DFT results

HSE06 hybrid DFT predicts that V_Ti^{0} in TiNbSi4 (space group C2/m) (36-atom cell, from the pure elements) (remark: doubtful: it includes the strain energy of another functional's geometry) has a formation energy E_f of 2.18 eV.